First-principles data

crystal & symmetry & case & functional & four-phonon contribution to the total scattering rate of heat-carrying phonons at 300 K with one element's mass modified (BTE, r2SCAN) [%] & mean free path Λ_50 at which the normalized cumulative κ_lat reaches 0.5 (r²SCAN BTE, one element's mass modified, T = 300 K) [nm] & lattice thermal conductivity along the a axis at 300 K from the Boltzmann transport equation in r2SCAN with the atomic mass of one element changed [W/(m K)] & b-axis lattice thermal conductivity at 300 K (BTE, r2SCAN) with the atomic mass of one element changed [W/(m K)] & κ_L along c at 300 K (r2SCAN BTE, mass of one atomic species changed) [W/(m K)] & mean phonon thermal conductivity κ_ph for 20 nm grains at 300 K from the Boltzmann transport equation with r2SCAN force constants and an altered mass for one atomic species [W/(m K)] \\
\hline
Zn3SeS2 & Cc & temperature: 300, grain: 20, mass of: Se, mass: 32.1 & Boltzmann equation in r²SCAN, with Se's mass set to 32.1 & 20.9 & 294.5 & 29.99 & 27.29 & 29.37 & 3.77 \\